- CrTiB$_{4}$ (space group P6/mmm): DFT (r2SCAN) maximum on-site magnetic moment 2.05 μB, magnetic polarization J 0.47 T, magnitude of the spin polarization at the Fermi level 61 %, FM stabilisation energy against the most favourable competing order 25 meV per magnetic atom
- CsRb5Te3 (space group Pnma): DFT (PBEsol) enthalpy of formation -0.96 eV/atom
- In$_{2}$MgSr$_{2}$N$_{4}$ (space group C2/m): DFT (r2SCAN) enthalpy of formation -0.58 eV/atom
- Y$_{2}$Sr$_{3}$Sb$_{4}$ (space group C2/c): DFT (r2SCAN) magnetic moment 0.00 Bohr magnetons per atom